| crystal | space group | functional | remark | ΔH<sub>mix</sub> relative to ZrTi<sub>3</sub>O<sub>8</sub> (C222) and ZrHf<sub>3</sub>O<sub>8</sub> (C222) [meV/atom] |
|---|---|---|---|---|
| ZrHf<sub>2</sub>TiO<sub>8</sub> | C222 | HSE06 | doubtful: it includes the strain energy of another functional's geometry | 11.39 |